| Crystal | Symmetry | Theory | Result |
|---|---|---|---|
| Sc$_{2}$ZrPt$_{9}$ | #123 | DFT-r2SCAN | worst-axis resistivity scaling figure of merit ρ$_{0}$ × λ 15.9 ×10⁻¹⁶ Ω m² |
| Sr$_{2}$Pd$_{2}$Ag | #71 | DFT-r2SCAN | worst-axis resistivity scaling figure of merit ρ$_{0}$ × λ 26.1 ×10⁻¹⁶ Ω m² |
| Y6Fe2In | Immm | DFT-r2SCAN | worst-axis resistivity scaling figure of merit ρ$_{0}$ × λ 64.4 ×10⁻¹⁶ Ω m²; transport spin polarisation -1 % |
| Y$_{3}$Rh$_{2}$Pd | #123 | DFT-r2SCAN | worst-axis resistivity scaling figure of merit ρ$_{0}$ × λ 15.0 ×10⁻¹⁶ Ω m² |
| CoRu$_{3}$ | #187 | DFT-r2SCAN | worst-axis resistivity scaling figure of merit ρ$_{0}$ × λ 5.87 ×10⁻¹⁶ Ω m²; transport spin polarisation -2 % |
| Y4Ni2Zn3 | P2/m | DFT-r2SCAN | worst-axis resistivity scaling figure of merit ρ$_{0}$ × λ 24.5 ×10⁻¹⁶ Ω m² |
| Mg$_{6}$ZnIn$_{12}$ | #148 | DFT-r2SCAN | worst-axis resistivity scaling figure of merit ρ$_{0}$ × λ 13.1 ×10⁻¹⁶ Ω m² |
| PdV2Te6 | C2/m | r2SCAN+rVV10 | worst-axis resistivity scaling figure of merit ρ$_{0}$ × λ 136 ×10⁻¹⁶ Ω m² |
| Co$_{3}$ZnIn$_{2}$ | #123 | DFT-r2SCAN | worst-axis resistivity scaling figure of merit ρ$_{0}$ × λ 31.7 ×10⁻¹⁶ Ω m² |
| NiPd$_{2}$Ag | #123 | DFT-r2SCAN | worst-axis resistivity scaling figure of merit ρ$_{0}$ × λ 19.5 ×10⁻¹⁶ Ω m² |
| Hf2RhSi2 | P4/mbm | DFT-r2SCAN | worst-axis resistivity scaling figure of merit ρ$_{0}$ × λ 48.6 ×10⁻¹⁶ Ω m² |
| Sc$_{3}$Al$_{2}$B$_{2}$ | #65 | DFT-r2SCAN | worst-axis resistivity scaling figure of merit ρ$_{0}$ × λ 73.4 ×10⁻¹⁶ Ω m² |